| crystal | case | method | remark | result |
|---|---|---|---|---|
| oxidation of the Si-Si bond in the silicon cluster model Si(OH)3-SiH3 by HOCl in aqueous solution | oxidation by a one-step mechanism, 1 mol dm⁻³ etchant, 3 explicit water molecules added | PBE0-D3(BJ)/SMD//B3LYP-D4 | this method missed its lab check | overall free-energy barrier ΔG‡ (25 °C, largest climb from the reactants or any earlier minimum) 71.1 kJ mol⁻¹; log10 of the Eyring rate constant per bond (s⁻¹) at 25 °C and 1 M etchant 0.3 |
| the aqueous cleavage of the Si-H bond of Si(GeH3)2(OH)-H (a cluster model of SiGe) by water | 3 further explicit waters, in pure water, associative path | PBE0-D3(BJ)/SMD//B3LYP-D4 | this method missed its lab check | overall free-energy barrier ΔG‡ (25 °C, largest climb from the reactants or any earlier minimum) 92.1 kJ mol⁻¹; log10 of the pseudo-first-order Eyring rate constant per bond in s⁻¹ at 25 °C in pure water -3.3 |
| acidic Hf–O hydrolysis (cluster: Hf(OH)3-OHf(OH)3, model for: HfO2, etchant: aq. H3O⁺) | 1 further explicit water, etchant at 1 mol/L, hydrolysis | LC-ωPBE-D3(BJ)/SMD//B3LYP-D4 | this method missed its lab check; the metal has fewer neighbors than in many solids, so may react far more easily than its film; the metal may hold too few waters; with so few waters the separated reactants lie too high, so the etchant seems too reactive; ωB97M-V's barriers on metals are below measured ones; forms with a further bridge, which can be much lower, were left out | overall free-energy barrier ΔG‡ (25 °C, largest climb from the reactants or any earlier minimum) 57.1 kJ mol⁻¹; log10 of the Eyring rate constant per bond (s⁻¹) at 25 °C and 1 M etchant 2.8 |
| the aqueous cleavage of the Si-O bond of Si(C3H7)(OH)2-OSiH3 (a cluster model of a low-k film or a silane's monolayer) by F⁻ | 3 further explicit waters, etchant at 1 mol/L, associative path | PBE0-D3(BJ)/SMD//B3LYP-D4 | this method missed its lab check | overall free-energy barrier ΔG‡ (25 °C, largest climb from the reactants or any earlier minimum) 70.7 kJ mol⁻¹; log10 of the Eyring rate constant per bond (s⁻¹) at 25 °C and 1 M etchant 0.4 |
| the aqueous cleavage of the Ge-H bond of GeH(GeH3)2-H (a cluster model of germanium) by OH⁻ | no further explicit waters, etchant at 1 mol/L, direct path with no adduct | ωB97M-V/C-PCM//B3LYP-D4 | this method missed its lab check; rough, as its top isn't a saddle; with so few waters the separated reactants lie too high, so the etchant seems too reactive; ωB97M-V's barriers for Ge and SiGe are far above those from measured etch rates | overall free-energy barrier ΔG‡ (25 °C, largest climb from the reactants or any earlier minimum) 46.6 kJ mol⁻¹; log10 of the Eyring rate constant per bond (s⁻¹) at 25 °C and 1 M etchant 4.6 |
| aqueous Si–N bond cleavage in Si(NH2)3-NHSiH3 (Si3N4 cluster model) by H2O with the assistance of H3PO4 | 3 additional H2O treated explicitly, etchant at 1 mol dm⁻³, associative route as a second alternative to the lowest found | ωB97M-V/SMD//B3LYP-D4 | this method missed its lab check; ωB97M-V's Si-N barriers are far below those from measured etch rates | overall free-energy barrier ΔG‡ (25 °C, largest climb from the reactants or any earlier minimum) 82.5 kJ mol⁻¹ |
| aqueous cleavage of the Si-O bond of SiF2-O in the ring SiF2O(SiH2O) (a cluster model of strained SiO2) by F⁻ | 3 extra explicit H2O, [etchant] = 1 M, associative alternative to the lowest pathway found | ωB97M-V/C-PCM//B3LYP-D4 | this method missed its lab check; rough, as a constrained structure stands in for a saddle | overall free-energy barrier ΔG‡ (25 °C, largest climb from the reactants or any earlier minimum) 57.7 kJ mol⁻¹ |
| aqueous cleavage of the B-N bond of B(NH2)(OH)-NHB(NH2)2 (a cluster model of boron nitride) by acid hydrolysis with H3O⁺ | with 3 extra explicit water molecules and 1 M etchant, via an associative route | LC-ωPBE-D3(BJ)/SMD//B3LYP-D4 | this method missed its lab check; probably overstates the barrier, as another protonated group would leave first | overall free-energy barrier ΔG‡ (25 °C, largest climb from the reactants or any earlier minimum) 47.7 kJ mol⁻¹; log10 of the Eyring rate constant per bond (s⁻¹) at 25 °C and 1 M etchant 4.4 |
| silicon–chlorine bond cleavage in SiCl3-Cl by HF under aqueous conditions | with 3 extra explicit water molecules and 1 M etchant, via an associative route | r²SCAN-D4/SMD//B3LYP-D4 | this method missed its lab check | overall free-energy barrier ΔG‡ (25 °C, largest climb from the reactants or any earlier minimum) 53.9 kJ mol⁻¹; log10 of the Eyring rate constant per bond (s⁻¹) at 25 °C and 1 M etchant 3.3 |
| reaction in water in which H2O2, acting with NH3, oxidizes the Si–Ge bond of Si(GeH3)(OH)2-GeH3 (a molecular model of SiGe) | nonconcerted oxidation, 3 additional explicit H₂O, 1 M preformed etchant complex | ωB97M-V/C-PCM//B3LYP-D4 | this method missed its lab check; ωB97M-V's barriers for Ge and SiGe are far above those from measured etch rates | overall free-energy barrier ΔG‡ (25 °C, largest climb from the reactants or any earlier minimum) 42.8 kJ mol⁻¹; log₁₀(k_TST/s⁻¹) per bond (25 °C, [preassociated etchant] = 1 M) 5.3 |
| the aqueous cleavage of the Si-O bond of Si(OSiH3)3-OH (a cluster model of SiO2) by NH2OH (by its O) | 3 further explicit waters, etchant at 1 mol/L, associative path | r²SCAN-D4/SMD//B3LYP-D4 | this method missed its lab check | overall free-energy barrier ΔG‡ (25 °C, largest climb from the reactants or any earlier minimum) 74.8 kJ mol⁻¹; log10 of the Eyring rate constant per bond (s⁻¹) at 25 °C and 1 M etchant -0.3 |
| reaction of HCl with GeH2(SiH3)–OH (model compound for SiGe) that cleaves the Ge–O linkage in aqueous solution | explicit solvation by 3 extra waters, 1 molar etchant in preassociated form, associative channel | r²SCAN-D4/SMD//B3LYP-D4 | this method missed its lab check | overall free-energy barrier ΔG‡ (25 °C, largest climb from the reactants or any earlier minimum) 23.1 kJ mol⁻¹; log₁₀(k_TST/s⁻¹) per bond (25 °C, [preassociated etchant] = 1 M) 8.8 |